First-principles data

When interstitial H in amorphous Ga-Zn oxide (Ga:Zn = 1:5) (150-atom sample no. 1, Fermi level at the conduction band minimum, against ½H2) is calculated with HSE06 (remark: a learned potential made the glass; the activation energy is too high, to judge by measurements), the E<sub>f</sub> + E<sub>m</sub> (lowest formation energy, long-range migration barrier), q = +1 is 0.55 eV. When MoOF4 adsorbed on non-crystalline Al<sub>2</sub>O<sub>3</sub> with 7.2 surface OH groups per square nanometer (1.11 nm² supercell, gas pressure 10 Pa) is calculated with transition-state theory on rev-vdW-DF2//r²SCAN+rVV10 (remark: not checked against measurements; one patch of a glass that a learned potential made; the reference surface relaxed to a lower form; the slab has a lower form), the log10 θ<sub>eq</sub> of the intact molecule at 250 °C, neglecting reactions is 0.0. When atomic F adsorbed on Ru(0001) precovered with 9.8 NH per nm² (1.02 nm² cell) is calculated with r²SCAN+rVV10//rev-vdW-DF2 (remark: the same calculation in rev-vdW-DF2 missed its lab check on clean surfaces; the layer rearranges into a higher form than its reference, and a lower one may exist), the E<sub>ad</sub> (negative = bound) is -4.19 eV and the weakening of adsorption relative to the clean surface (positive if weaker) is 0.03 eV. We ran CCSD(T)//ωB97X-D3(BJ) on gaseous TiBr3 (name: titanium tribromide) (remark: not checked against measurements) and found that its electron affinity (vertical) is 1.80 eV, its electron affinity (adiabatic) is 2.19 eV and its vertical electron detachment energy of the anion is 2.65 eV. We ran r2SCAN on S at the bcc Mo Σ11 (332)[1-10] symmetric tilt boundary (lowest-energy interstitial site, one solute atom per 0.93 nm²) (remark: this method missed its lab check) and found that its segregation energy ΔE<sub>seg</sub> from a bulk Mo substitutional site (negative if bound) is -2.26 eV. We ran harmonic transition-state theory on optB88-vdW//rev-vdW-DF2 on the reaction cyclo[C(CHC)CCCHCH]* → cyclo[CCCCHCH]* + CHC* on Al-terminated RuAl(100) (remark: the same calculation in rev-vdW-DF2 missed its lab check on barriers) and found that its log10 of the forward rate constant in s⁻¹ at 200 °C is -4.2, its log10 of the forward rate constant in s⁻¹ at 300 °C is -1.2, its log10 of the forward rate constant in s⁻¹ at 400 °C is 0.9 and its log10(k<sub>rev</sub>/s⁻¹) at 300 °C, per site at unit coverages is 7.2. We ran HSE06 on Mo on Si's site in a stack of amorphous SiO2 between Mo(110) electrodes with 1.8 more O per nm² (2.4 Å from the electrode's outermost atomic layer at interface 1, bonded to 4 O, 8.9×10¹³ cm⁻²) (remark: one site in one model; includes another atom's leaving its site) and found that its electrons donated by the defect to the electrode (Bader) is -0.78 and its QTAIM atomic charge of Mo is 1.30 e. We ran PBEsol on HSE06 geometries on a Fe<sub>i</sub> center in beta-N<sub>4</sub>Si<sub>3</sub> (charge +2, spin 2, about Ci symmetry, nucleus: Si with 4 N at 1.70 to 1.77 Å, 2.84 Å from the atom with the most spin, mean of 2 alike) (remark: the isotropic part lacks core polarization) and found that its isotropic hyperfine constant a(²⁹Si) is 0.12 MHz and its A<sub>dip</sub>(²⁹Si) (A∥ = A<sub>iso</sub> + 2A_dip) is -0.61 MHz. When an O<sub>C</sub> center in diamond (C) (charge state +1, 1 unpaired electron, free-carrier scattering neglected, defect concentration 1 × 10²⁰ cm⁻³) is calculated with HSE06 (partly with r²SCAN force constants) + T-matrix and Boltzmann transport (remark: the same calculation in r2SCAN missed its lab check on dopants that give free carriers; leaves out scattering by the defect's spin or reorientation; from a small supercell, whose images affect the defect strongly), the lattice contribution to the thermal conductivity at 200 K is 2160 W m-1 K-1, the lattice contribution to the thermal conductivity at 400 K is 725 W m-1 K-1 and the lattice contribution to the thermal conductivity at 600 K is 550 W m-1 K-1. We ran B2GP-PLYP-D3(BJ)//ωB97X-D3(BJ) on the gas-phase ion-pair formation e⁻ + GaH(OMe)2 → Ga(OMe)2⁺ + H⁻ + e⁻ (remark: not checked against measurements) and found that its E<sub>th</sub> (thermochemical, 0 K) is 10.13 eV. We ran ωB97M-V/SMD//B3LYP-D4 on the second transition state in the aqueous cleavage of the B-O bond of [B(OH)3-OSiH3]⁻ (a cluster model of borosilicate glass) by F⁻ (3 further explicit waters, etchant at 1 mol/L, dissociative path; at this point: B-F forms) (remark: continuum solvation is poor at so high a charge) and found that its IAO charge on the central B atom is 0.92 e, its partial charge on the leaving oxygen from intrinsic atomic orbital analysis is -1.05 e and its Wiberg bond index of the forming B–F bond is 0.27. When the CH<sub>3</sub>CCl<sub>2</sub>⁺ + Cl + 2e⁻ channel in electron ionization of gaseous CH<sub>3</sub>CCl<sub>3</sub> (parent molecule: 1,1,1-trichloroethane) is calculated with CCSD(T)//ωB97X-D3(BJ), the E<sub>th</sub> (thermochemical, 0 K) is 10.81 eV. We ran r²SCAN ΔSCF on r²SCAN+rVV10 geometries on an N atom (in C6H17N2OZr; bonded to 2 C and Zr) of the adsorbed product of the step O-Zr(NEtMe)3* + H2O → O-Zr(NEtMe)2(OH)* + HNEtMe (earlier: Zr(NEtMe)4 binds at O-H and loses NEtMe as HNEtMe) on amorphous InGaZnO4 with 6.9 OH per nm² (coverage 0.86 per nm²) (remark: its lab check passed, but had no case like this; one small patch, and a learned potential made the glass; the surface is metastable, as it has a lower form; the product may have lower forms) and found that its binding energy E<sub>b</sub> of the nitrogen 1s level with respect to the vacuum level of the surface without adsorbates (calibrated to one measured line) is 402.59 eV. When 4H-SiC (P63mc) with Bi on 2.08% of the C sites (1.0×10²¹ cm⁻³) (periodic array of neutral dopants, site beside 4 Si (hexagonal), at the undoped r2SCAN lattice, site symmetry 3m, no spin-orbit coupling) is calculated with r2SCAN (remark: not checked against measurements; another form is close in energy, and other methods may prefer it; the valence band edge is ill-defined), the calculated mean energy of the Bi p level in the gap (above the valence band edge) is 0.19 eV, the calculated bottom of the Bi p level in the gap (above the valence band edge) is -0.03 eV, the calculated top of the Bi p level in the gap (above the valence band edge) is 0.38 eV, the occupancy of the Bi p level in the band gap is 100 % and the share on Bi of the Bi p level in the gap is 28 %. We ran RPBE//r²SCAN+rVV10 on initially unpassivated copper (110) surface with nitrogen adsorbed to an areal density of 2.8 atoms/nm² (cell area 0.72 nm²) (remark: r2SCAN+rVV10 missed its lab check on level shifts) and found that its work function (WF) is 4.37 eV and its ΔWF vs. unmodified surface is 0.07 eV. We ran HSE06 on the V<sub>C</sub>-V<sub>C</sub> complex in 4H-CSi (4H polytype, charge -1, spin 1/2, on the quasi-cubic site of C and the quasi-cubic site of C, about C1 symmetry, nucleus: C with 4 Si at 1.88 Å, 1.88 Å from the atom with the most spin) and found that its A<sub>iso</sub>(¹³C) is 18.9 MHz, its axial component b of the carbon-13 hyperfine tensor (A∥ = a + 2b) is 3.06 MHz, its Voronoi spin population of the atom is 0.033 electrons, its PAW-sphere s spin population of the atom is 0.003 electrons and its net p-electron spin within the atom's projector augmented-wave sphere is 0.013 electrons.